First-principles data

With DFT-LDA, we obtain for rutile TiO2 with 2 La for Ti and 2 interstitial H in 8 formula units (lowest arrangement found, stress-free, space group P-1, the ideal rutile cell's axes a ≤ b) (remark: the same calculation in PBEsol on the r2SCAN+rVV10 structure missed its lab check; the rutile cell is probably only metastable; the rutile cell is partly reconstructed) an electronic dielectric constant along a of 5.19, an ion-clamped dielectric constant along b of 5.39 and an optical-frequency dielectric constant for E ∥ c of 5.80.
Calculations on TiO2 in the rutile structure with Si occupying 2 of the Ti sites in 8 formula units (single quasirandom supercell with Cm symmetry at zero stress, a ≤ b along the ideal rutile axes) with PBEsol on r2SCAN+rVV10 geometries (remark: this method missed its lab check) yield an electronic dielectric constant along a of 6.17, an ion-clamped dielectric constant along b of 6.17 and an optical-frequency dielectric constant for E ∥ c of 7.31.
Calculations on rutile TiO2 with 1 Al for Ti and 1 Ta for Ti in 8 formula units (lowest arrangement found, (101) film clamped to the lattice of MoO2, space group P1, the ideal rutile cell's axes) with GGA-PBEsol (remark: the same calculation in PBEsol on the r2SCAN+rVV10 structure missed its lab check; for one orientation of the dopants) yield an electronic dielectric constant along a of 5.71, an ion-clamped dielectric constant along b of 5.90 and an optical-frequency dielectric constant for E ∥ c of 7.24.
Calculations on rutile TiO2 with 2 Sn for Ti in 8 formula units (one quasi-random cell, stress-free, space group P1, the ideal rutile cell's axes a ≤ b) with GGA-PBEsol (remark: the same calculation in PBEsol on the r2SCAN+rVV10 structure missed its lab check) yield an electronic dielectric constant along a of 6.25, an ion-clamped dielectric constant along b of 6.24 and an optical-frequency dielectric constant for E ∥ c of 7.35.
Calculations on rutile TiO2 with 2 Al for Ti and 1 O vacancy in 16 formula units (lowest arrangement found, (110) film at +2% biaxial strain, space group Cm, the ideal rutile cell's axes a ≤ b) with GGA-PBEsol (remark: the same calculation in PBEsol on the r2SCAN+rVV10 structure missed its lab check; the rutile cell can't hold a distortion that may lower it; for one orientation of the dopants) yield an electronic dielectric constant along a of 6.10, an ion-clamped dielectric constant along b of 6.10 and an optical-frequency dielectric constant for E ∥ c of 7.25.
With DFT-LDA, we obtain for TiO2 in the rutile structure with Zr occupying 5 of the Ti sites in 8 formula units (one quasi-random arrangement, cell and ions relaxed, Imm2, parent rutile cell axes chosen with a ≤ b) (remark: the same calculation in PBEsol on the r2SCAN+rVV10 structure missed its lab check) an electronic dielectric constant along a of 5.59, an ion-clamped dielectric constant along b of 5.59 and an optical-frequency dielectric constant for E ∥ c of 6.47.
Calculations on a rutile (100) TiO2/SiO2 SL (2 and 1 cation planes in turn, stress-free, space group Pnnm, the ideal rutile cell's axes) with PBEsol on r2SCAN+rVV10 geometries (remark: this method missed its lab check) yield an electronic dielectric constant along a of 5.64, an ion-clamped dielectric constant along b of 5.58 and an optical-frequency dielectric constant for E ∥ c of 7.35.
Calculations on a (001)-oriented rock-salt MgO/BeO superlattice (2 and 1 cation planes in turn, stress-free, space group Cc, pseudocubic axes a ≤ b) with PBEsol on r2SCAN+rVV10 geometries (remark: this method missed its lab check; the rock-salt cell is probably only metastable; functionals give different forms of the rock-salt cell; functionals give different space groups) yield an electronic dielectric constant along a of 3.12, an ion-clamped dielectric constant along b of 3.14 and an optical-frequency dielectric constant for E ∥ c of 3.23.
Calculations on rock-salt MgO with 4 Be for Mg in 16 formula units (one quasi-random cell, (111) film at 0% biaxial strain, space group P1, pseudocubic axes a ≤ b ≤ c) with DFT-LDA (remark: the same calculation in PBEsol on the r2SCAN+rVV10 structure missed its lab check; for one orientation of the dopants) yield an electronic dielectric constant along a of 3.14, an ion-clamped dielectric constant along b of 3.15 and an optical-frequency dielectric constant for E ∥ c of 3.14.
Calculations on rutile TiO2 with 2 Al for Ti and 1 O vacancy in 8 formula units (lowest arrangement found, (100) film at +1% biaxial strain, space group P1, the ideal rutile cell's axes) with DFT-LDA (remark: the same calculation in PBEsol on the r2SCAN+rVV10 structure missed its lab check) yield an electronic dielectric constant along a of 5.57, an ion-clamped dielectric constant along b of 5.69 and an optical-frequency dielectric constant for E ∥ c of 6.55.
Calculations on TiO2 (anatase, 16 f.u.) with Ti partially replaced by 1 Ga and 1 Ta (lowest-energy configuration found, zero stress, space group Pmm2, ideal anatase axes a ≤ b) with PBEsol on r2SCAN+rVV10 geometries (remark: this method missed its lab check) yield an electronic dielectric constant along a of 6.56, an ion-clamped dielectric constant along b of 6.54 and an optical-frequency dielectric constant for E ∥ c of 6.00.
With PBEsol on r2SCAN+rVV10 geometries, we obtain for perovskite SrTiO3 with 4 Ca for Sr in 8 formula units (one quasi-random cell, stress-free, space group Pmm2, pseudocubic axes a ≤ b ≤ c) (remark: this method missed its lab check) an electronic dielectric constant along a of 6.06, an ion-clamped dielectric constant along b of 6.05 and an optical-frequency dielectric constant for E ∥ c of 5.50.
Calculations on Sr2TiO4:Ca (Ruddlesden-Popper structure, 2 Ca in place of Sr per 4 f.u.) (lowest arrangement found, stress-free, space group Cm, the ideal Ruddlesden-Popper cell's axes a ≤ b) with GGA-PBEsol (remark: the same calculation in PBEsol on the r2SCAN+rVV10 structure missed its lab check; its symmetry isn't settled) yield an electronic dielectric constant along a of 5.13, an ion-clamped dielectric constant along b of 5.14 and an optical-frequency dielectric constant for E ∥ c of 4.83.
With DFT-LDA, we obtain for a (001) superlattice of rutile TiO2 and ZrO2 (1 and 3 cation planes in turn, stress-free, space group Cmmm, the ideal rutile cell's axes a ≤ b) (remark: the same calculation in PBEsol on the r2SCAN+rVV10 structure missed its lab check) an electronic dielectric constant along a of 5.50, an ion-clamped dielectric constant along b of 5.50 and an optical-frequency dielectric constant for E ∥ c of 6.20.
Calculations on Be-substituted rocksalt MgO (6 Be_Mg per 16-f.u. cell) (lowest-energy configuration found, zero stress, space group P1, pseudocubic axes with a ≤ b ≤ c) with GGA-PBEsol (remark: the same calculation in PBEsol on the r2SCAN+rVV10 structure missed its lab check; the rock-salt cell is probably only metastable; the rock-salt cell is far from its ideal form) yield an electronic dielectric constant along a of 3.07, an ion-clamped dielectric constant along b of 3.05 and an optical-frequency dielectric constant for E ∥ c of 3.12.
With DFT-LDA, we obtain for Ba-doped SrZrO3 perovskite (2 Ba replacing Sr per 8 f.u.) (one quasi-random supercell, stress: none, space group: P21/m, pseudocubic axes: a ≤ b ≤ c) (remark: the same calculation in PBEsol on the r2SCAN+rVV10 structure missed its lab check) an electronic dielectric constant along a of 4.72, an ion-clamped dielectric constant along b of 4.73 and an optical-frequency dielectric constant for E ∥ c of 4.77.
Calculations on (Sc, H) co-doped anatase TiO2 (1 Sc_Ti + 1 H_i in 16 f.u.) (most favorable arrangement found, cell and ions relaxed, space group Pm, axes referred to ideal anatase, a ≤ b) with GGA-PBEsol (remark: the same calculation in PBEsol on the r2SCAN+rVV10 structure missed its lab check) yield an electronic dielectric constant along a of 6.65, an ion-clamped dielectric constant along b of 6.45 and an optical-frequency dielectric constant for E ∥ c of 6.03.
With GGA-PBEsol, we obtain for Ruddlesden-Popper-type Ba2ZrO4 (P42/ncm film, (001) orientation, biaxial strain of 0%, a ≤ b along the ideal Ruddlesden-Popper axes) (remark: the same calculation in PBEsol on the r2SCAN+rVV10 structure missed its lab check; functionals give different space groups) an electronic dielectric constant along a of 4.52, an ion-clamped dielectric constant along b of 4.52 and an optical-frequency dielectric constant for E ∥ c of 4.65.
Calculations on the anatase modification of TiO2 ((001) film strained 50% of the way to the lattice of CaRuO3, space group I41/amd, the ideal anatase cell's axes a ≤ b) with PBEsol on r2SCAN+rVV10 geometries (remark: this method missed its lab check) yield an electronic dielectric constant along a of 6.89, an ion-clamped dielectric constant along b of 6.89 and an optical-frequency dielectric constant for E ∥ c of 6.33.
With PBEsol on r2SCAN+rVV10 geometries, we obtain for perovskite LaAlO3 ((001) film at +1% biaxial strain, space group Imma, pseudocubic axes a ≤ b) (remark: this method missed its lab check) an electronic dielectric constant along a of 4.83, an ion-clamped dielectric constant along b of 4.83 and an optical-frequency dielectric constant for E ∥ c of 4.75.
Calculations on the 12-formula-unit anatase TiO2 cell containing 1 Ba_Ti and 1 oxygen vacancy (V_O) (minimum-energy configuration among those examined, symmetry P1, at zero applied stress, ideal anatase axes ordered a ≤ b) with DFT-LDA (remark: the same calculation in PBEsol on the r2SCAN+rVV10 structure missed its lab check; the anatase cell is partly reconstructed) yield an electronic dielectric constant along a of 6.11, an ion-clamped dielectric constant along b of 6.31 and an optical-frequency dielectric constant for E ∥ c of 5.72.
With DFT-LDA, we obtain for TiO2 in the rutile structure with Mg on 1 of the Ti sites and 1 O site left vacant in 8 formula units ((110) film commensurately strained to a RuO2 substrate, minimum-energy configuration among those examined, P1, ideal rutile axes ordered a ≤ b) (remark: the same calculation in PBEsol on the r2SCAN+rVV10 structure missed its lab check; for one orientation of the dopants) an electronic dielectric constant along a of 6.25, an ion-clamped dielectric constant along b of 6.32 and an optical-frequency dielectric constant for E ∥ c of 6.84.
Calculations on tantalum- and nitrogen-doped TiO2 anatase (1 Ta in place of titanium and 1 N in place of oxygen in 8 formula units) (minimum-energy configuration among those tried, stress σ = 0, SG Cm, ideal anatase axes a ≤ b) with GGA-PBEsol (remark: the same calculation in PBEsol on the r2SCAN+rVV10 structure missed its lab check) yield an electronic dielectric constant along a of 6.71, an ion-clamped dielectric constant along b of 7.32 and an optical-frequency dielectric constant for E ∥ c of 6.36.
Calculations on the 16-formula-unit rutile TiO2 cell containing 3 Ga in place of Ti and 1 more in interstitial positions (space group P1, lowest-energy configuration sampled, fully relaxed at zero pressure, a ≤ b in the parent rutile frame) with PBEsol on r2SCAN+rVV10 geometries (remark: this method missed its lab check; the rutile cell can't hold a distortion that may lower it) yield an electronic dielectric constant along a of 5.99, an ion-clamped dielectric constant along b of 5.91 and an optical-frequency dielectric constant for E ∥ c of 7.17.